We ran DFT-HSE06 on Ga_Al-Ti_Al in wurtzite AlN (charge 0, spin 1/2, about C1 symmetry, nucleus: Al with 4 N at 1.87 to 1.89 Å, 3.19 Å from the atom with the most spin) (remark: the isotropic part lacks core polarization) and found that its isotropic ²⁷Al hyperfine coupling a is 8.03 MHz and its axial ²⁷Al hyperfine coupling b (A∥ = a + 2b) is 0.80 MHz.
We ran rev-vdW-DF2//r2SCAN+rVV10 on the reaction H2Se(g) → SeH* + H* (dissociative adsorption) at neighbouring atoms of two dimers in one row (bare Si and bare Si) on hydrogen-passivated (2×1) reconstruction of the silicon (001) surface, outside the reaction site (2.36 nm² cell) (remark: not checked against measurements) and found that its adsorption energy before reaction (negative if bound) is -0.83 eV and its reaction energy (from the separated reactants to the product) is -2.92 eV.
When a vacant O site near the interface of the HfO2/SiO2 stack on the (110) face of Si (0.8 Å into the amorphous SiO2 from interface 1, the upper (110) face of Si against SiO2, at a site bonded to 2 Si, Fermi level at the VBM of Si, against O2 molecules) is calculated with DFT-r2SCAN (remark: one site in one model; not checked against measurements), the formation energy (charge +2) is 5.33 eV, the formation energy (charge +1) is 5.12 eV and the formation energy (charge 0) is 5.07 eV.
We ran r2SCAN+rVV10 on the polar Pca2₁ phase of ZrO2 with 12.5 cat.% La and 6.25 cat.% Mo (stress-free, one quasi-random Zr26La4Mo2O64 cell, uniform polarization reversal with oxygen crossing the cation planes, through Pbcm) and found that its volume per cation site (at the transition state) is 34.60 Å³ and its calculated band gap (at the transition state) is 1.69 eV.
When the Li_Si defect in 3C-CSi (charge -1, 2 unpaired electrons, no free-carrier scattering, 1e20 defects/cm³) is calculated with r2SCAN + T-matrix and Boltzmann transport (remark: this method missed its lab check on dopants that give free carriers; the defect's scattering is probably a little low; leaves out scattering by the defect's spin or reorientation; may not be converged in the phonon mesh; rough, as its electronic state depends on the k-points), the lattice thermal conductivity at 200 K is 354 W/(m K), the lattice thermal conductivity at 400 K is 189 W/(m K) and the lattice thermal conductivity at 600 K is 133 W/(m K).
When Al on Ga's site near the interface of amorphous SiO2 on β-Ga2O3(-201) (2.5 Å into the β-Ga2O3 from interface 1) is calculated with HISS (remark: one site in one model; a metastable level in HSE06; includes a wider rearrangement of the stack; involves a charge at which the stack's own anions bond to each other; the same calculation in HSE06 missed its lab check), the transition level above valence band of β-Ga2O3 (+2/+1) is 2.29 eV.
We ran DFT-r2SCAN on interstitial Ta in WN (Pm-3m) (remark: not checked against measurements) and found that its solution energy (against bulk Ta) is -0.50 eV.
When an unsupported 6-cation-layer (100) slab cleaved from ferroelectric o-HfO2 (Pca21) (polar axis c, 1×2 cell, bare, doped with 1 Be for Hf and 1 O vacancy per 51 Å² cell, dopants in the second cation layer) is calculated with r2SCAN on r2SCAN+rVV10 geometries (remark: the same calculation in r2SCAN+rVV10 missed its lab check; the doped film is only metastable with the dopants in the middle; includes a rearrangement of a face with the dopants in the middle), the segregation energy from the film's middle (negative if favorable) is -0.679 eV per Be.
We ran HSE06 ΔSCF on r2SCAN+rVV10 geometries on a C atom (bonded to 3 H and F) of intact adsorbed CH3F on (-111)-oriented monoclinic HfO2 after surface hydroxylation (2.3 × 10¹⁴ terminal and 2.3 × 10¹⁴ bridging OH groups/cm²) (coverage 0.76 per nm²) (remark: its lab check passed, but had no case like this; less sure, as electrons probably drifted into a level that the hole pulls down) and found that its core-level C 1s binding energy (from the vacuum level of the adsorbate-free surface, calibrated to one measured line) is 292.62 eV.
When vacancy-compensated Mg-doped Pca2₁ HfO2, Mg on 6.25% of cation sites and vacancies on 3.12% of O sites ((111) film at +2% biaxial strain, one quasi-random Hf30Mg2O62 cell, uniform polarization reversal with the polar and spacer layers swapping roles) is calculated with DFT-PBEsol (remark: not checked against measurements; another path to the same state is lower), the switching barrier is 78.6 meV per formula unit.
When an O atom (of a hydroxyl; neighbours Zn at 1.98 Å (which has 4 O), Zn at 2.07 Å (4 O); H at 0.974 Å; 0.97 Å from the defect) at interstitial H (charge -1; as a hydroxyl; nearest metals Zn at 2.5 Å, Zn at 2.5 Å, Ga at 2.6 Å, Ga at 2.6 Å and Ga at 2.9 Å) in amorphous In-Ga-Zn-O (In:Ga:Zn = 1:2:1) is calculated with DFT-r2SCAN (remark: not checked against measurements; a learned potential made the glass; metals trap two of the electrons, and in HSE06 such forms are almost never as stable as charge +1; includes a lasting rearrangement of the glass; without the cell's charged background, about 0.2 eV higher per unit of positive charge; with the core hole its sign may differ), the initial-state O 1s binding-energy shift (relative to its element's mean in the defect-free film) is 0.04 eV and the initial-state O 1s binding-energy shift (relative to the same atom without the defect) is 0.12 eV.
We ran ωB97X-D3(BJ) on the pre-reactive complex in the gas-phase reaction of VCl4 with (CH3)3CNH2 forming V((CH3)3CNH)Cl3 and HCl (doublet) and found that its entropy at 298 K and 1 bar relative to the separated reactants is -166.3 J/(mol K), its total Hirshfeld charge on the first reactant's atoms is -0.23 e and its net spin population on the first reactant's atoms is 1.00.
When a surface O atom (bonded to 2 Zn, and to Al of the adsorbate; 1.6 Å below the adsorbate-free surface's top heavy atom) beside reacted AlCl3 (split into AlCl2 (on F and O) and Cl (on Zn)) on fluorinated wurtzite ZnO(10-10), with 11.9 F per nm² (coverage 0.75 per nm²) is calculated with r2SCAN+rVV10 (remark: the surface is metastable, as it has a lower form; other products may be lower), the shortest bond length O-Zn is 1.88 Å, the longest bond length O-Zn is 1.96 Å and the bond length O-Al (to the adsorbate) is 1.78 Å.
We ran r2SCAN+rVV10 on rescaled rev-vdW-DF2 geometries on substitutional Sc at a top-layer Al site of the Al-terminated NiAl(100) surface (remark: the same calculation in rev-vdW-DF2 missed its lab check on pure metals; the clean slab may be magnetic) and found that its substitution energy (Sc taken from solid Sc, Al returned to solid Al) is -0.80 eV.
We ran DFT-r2SCAN on an O vacancy plus H close to the interface between orthorhombic-phase HfO2(100) and amorphous SiO2 (0.7 Å into the orthorhombic HfO2 from interface 1) (remark: one site in one model; the same calculation in HSE06 missed its lab check) and found that its transition level above valence band of orthorhombic HfO2 (+1/-1) is 4.73 eV.
We ran DFT-r2SCAN on a Zn atom (bonded to 4 O; 2.22 Å from the defect) at interstitial H (charge +1; as a hydroxyl; nearest metals Zn at 2.2 Å, Zn at 2.4 Å, Zn at 2.4 Å, Zn at 2.5 Å and Zn at 3.2 Å) in amorphous In-Ga-Zn-O (In:Ga:Zn = 2:1:3) (remark: not checked against measurements; a learned potential made the glass; includes a lasting rearrangement of the glass; without the cell's charged background, about 0.2 eV higher per unit of positive charge; with the core hole its sign may differ) and found that its initial-state Zn 1s binding-energy shift (relative to its element's mean in the defect-free film) is 0.22 eV and its initial-state Zn 1s binding-energy shift (relative to the same atom without the defect) is 0.15 eV.
We ran r2SCAN with HSE06 band edges on As on In's site in InAlP2 (P-4m2) (remark: a charge may not be stable) and found that its transition level above valence band (0/-1) is 2.12 eV, its transition level below conduction band (0/-1) is 0.15 eV, its transition level above valence band (-1/-2) is 2.19 eV and its transition level below conduction band (-1/-2) is 0.07 eV.
We ran PBEsol on HSE06 geometries on Ge on Si's site next to Ge on Si's site in beta-Si3N4 (P63/m) (charge -1, spin 1/2, about C1 symmetry, nucleus: Si with 4 N at 1.73 to 1.74 Å, 4.51 Å from the atom with the most spin) (remark: this charge is never the stable one; the isotropic part lacks core polarization) and found that its isotropic ²⁹Si hyperfine coupling a is -25.5 MHz and its axial ²⁹Si hyperfine coupling b (A∥ = a + 2b) is -0.90 MHz.
When a Si dangling bond (backed by two Si and one Ge, a centre of the Pb family) with B in place of the Si near the interface of SiO2 on Si0.75Ge0.25(001) strained to Si (0.9 Å into the Si0.75Ge0.25 from interface 1) is calculated with HISS (remark: one site in one model; the same calculation in HSE06 missed its lab check), the transition level above valence band of Si0.75Ge0.25 (0/-1) is 1.12 eV.
When the Vac_B defect in h-BN (P6_3/mmc) (at the measured lattice, charge 0, spin 1/2, about C2v symmetry, nucleus: B with 3 N at 1.44 to 1.45 Å, 3.72 Å from the atom with the most spin, mean of 2 alike) is calculated with DFT-HSE06 (remark: may be spin-contaminated; in a test radical the isotropic part was over 25% off the all-electron value), the principal ¹¹B hyperfine value (smallest in size) is 7.03 MHz, the principal ¹¹B hyperfine value (middle in size) is 7.55 MHz, the principal ¹¹B hyperfine value (largest in size) is 11.4 MHz and the core-polarization part of the isotropic ¹¹B hyperfine coupling is -0.62 MHz.
We ran RPBE on H at the coincidence interface of Ir(111) with N-terminated WC-type TaN(0001) (one solute atom per 1.02 nm², matched at 16:13 surface cells, rotated by 13.9°, TaN strained by 2.7% and 2.7%) (remark: the same calculation in r2SCAN missed its lab check; an idealized interface, with no sites tried inside the TaN; the fracture surfaces are metastable) and found that its Rice-Wang change in the work of separation per solute atom (negative if embrittling) (solute on the Ir fracture surface) is 0.15 eV.
When the reaction CoCp(CO)2* → CoCp(CO)* + CO* on Co/Si-terminated CoSi(100) precovered with 2.6 N(CH3)2 per nm² (1.56 nm² cell) is calculated with harmonic transition-state theory on RPBE//rev-vdW-DF2 (remark: no saddle, as the path falls straight to the products; may be too fast, as any rise to the separated fragments isn't counted), the log10 of the reaction probability per collision from the gas (300 °C, if the layer doesn't block it) is -12.2.
When a top Zr atom (originally bonded to 6 F; already out on the surface, 6.4 Å from its lattice site) carrying 4 NMe2 (the surface has 4 F fewer) on fluorinated monoclinic ZrO2(-111), with 18.0 F per nm² (in a rebuilt form of the surface, 1.33 nm² cell) is calculated with r2SCAN+rVV10 (remark: includes a rearrangement of the surface; the surface has many rebuilt forms, and lower ones may exist; the surface is metastable, as it has a lower form), the Bader charge of the Zr atom is 2.45 e, the total Bader charge of the ligands is -1.98 e, the outward displacement of the Zr atom is -0.35 Å, the length of the Zr atom's shortest bond to the surface is 2.24 Å and the number of the Zr atom's remaining bonds to the surface is 2.
When the reaction AlH(CH3)2* → AlH(CH3)* + CH3* on Al-terminated RuAl(100) precovered with 2.5 acac per nm² (1.61 nm² cell, acac: acetylacetonate) is calculated with RPBE//rev-vdW-DF2 (remark: the layer rearranges into a higher form than its reference, and a lower one may exist; the clean surface's cell may differ in width), the energy of the transition state less that on the clean surface, both relative to the gas is 1.19 eV.
We ran DFT-HSE06 on the O interstitial near the SiO2/4H-SiC(1-100) interface (0.0 Å into the 4H-SiC from interface 2, bonded to 2 Si at charge +1, bonded to 2 Si at charge -2) (remark: one site in one model; a metastable level; its rebonding leaves an atom further out short of a bond; the defect moves or rebonds away from this site; its depth differs with its charge; this method missed its lab check) and found that its transition level above valence band of 4H-SiC (-1/-2) is 1.82 eV, its transition level below conduction band of 4H-SiC (-1/-2) is 1.31 eV, its transition level above valence band of amorphous SiO2 (-1/-2) is 4.28 eV and its transition level below conduction band of amorphous SiO2 (-1/-2) is 3.19 eV.
We ran LAK on r2SCAN geometries on an O atom (bonded to 3 In; 3.61 Å from the defect) at an O vacancy with one H 2.6 Å away (charge -1; as H on metal; the missing O was bonded to 3 In; the metals nearest to the vacant site are In at 1.6 Å, In at 2.2 Å, In at 2.5 Å, In at 2.8 Å and Ga at 3.0 Å) in amorphous oxide of In and Ga in the atomic ratio 3:1 (remark: such values missed their lab check; a learned potential made the glass; it may ionize in a larger cell; metals trap two of the electrons, and in HSE06 such forms are almost never as stable as charge +1) and found that its quadrupole coupling C_Q of ¹⁷O is 4.02 MHz.
When a β-Ga2O3 film (C2/m phase, (100) orientation, free-standing, 6 cation layers) (indexed on a 12.2 × 3.0 × 5.8 Å cell, 2×1 cell, bare, doped with 2 Mg for Ga and 1 O vacancy per 35 Å² cell, dopants in the outermost cation layer) is calculated with LDA on r2SCAN+rVV10 geometries (remark: the same calculation in r2SCAN+rVV10 missed its lab check), the segregation energy from the film's middle (negative if favorable) is -0.350 eV per Mg.
We ran rev-vdW-DF2 on *AlHF → *AlF + *H over Pt(111) (remark: this method puts whole depositions too far uphill) and found that its reaction energy (each species adsorbed separately) is -1.45 eV.
When an O atom (bonded to 2 Ga and 1 Zn; 3.79 Å from the defect) at interstitial H (charge -1; as H on metal; nearest metals Ga at 1.6 Å, Ga at 1.6 Å, Ga at 2.9 Å, Ga at 3.0 Å and Ga at 3.3 Å) in amorphous oxide of Ga and Zn in the atomic ratio 5:1 is calculated with HSE06 on r2SCAN geometries (remark: such values missed their lab check; a learned potential made the glass; usually not the lowest form at this charge), the quadrupole coupling C_Q of ¹⁷O is 5.56 MHz.
When Cl-doped rutile GeO2 (P42/mnm) with 2.08% of the O sites substituted (1.5×10²¹ cm⁻³) (periodic array of neutral dopants, at the undoped r2SCAN lattice) is calculated with DFT-r2SCAN (remark: not checked against measurements), the change from spin-orbit coupling in the Fermi level's depth in the band (undoped host with as many electrons in rigid bands) is 0.000 eV.
We ran r2SCAN-D4/SMD//B3LYP-D4 on rupture of the silicon–carbon bond of the low-k organosilicate model compound Si(OH)3-CH3 by HF in an aqueous medium (6 further explicit waters, etchant at 1 mol/L, associative path) (remark: this method missed its lab check) and found that its Gibbs energy of the reactant complex relative to the separated reactants (25 °C) is 8.7 kJ/mol, its Gibbs energy of the first transition state relative to the separated reactants (Si-F forms and H transfer, 25 °C) is 63.3 kJ/mol, its Gibbs energy of the intermediate relative to the separated reactants (adduct, 25 °C) is 32.3 kJ/mol, its Gibbs energy of the second transition state relative to the separated reactants (Si-C breaks and 3 H transfers, 25 °C) is 150.5 kJ/mol and its Gibbs energy of the product complex relative to the separated reactants (25 °C) is -92.5 kJ/mol.
We ran LAK ΔSCF on r2SCAN geometries on the amorphous oxide of Ga and Zn in the atomic ratio 1:2 (defect-free) (remark: such values missed their lab check; a learned potential made the glass) and found that its change in the mean binding-energy difference O 1s less Ga 2p (relative to crystalline β-Ga2O3, mean over 7 quenched samples) is -0.10 eV, its change in the mean binding-energy difference O 1s less Ga 2p (relative to crystalline β-Ga2O3, lowest of 7 quenched samples) is -0.21 eV, its change in the mean binding-energy difference O 1s less Ga 2p (relative to crystalline β-Ga2O3, highest of 7 quenched samples) is -0.01 eV, its scatter (1σ) of the change in the mean binding-energy difference O 1s less Ga 2p (over 7 quenched samples) is 0.07 eV, its change in the mean binding-energy difference O 1s less Zn 2p (relative to crystalline ZnO, mean over 7 quenched samples) is -0.22 eV and its change in the mean binding-energy difference O 1s less Zn 2p (relative to crystalline ZnO, lowest of 7 quenched samples) is -0.36 eV.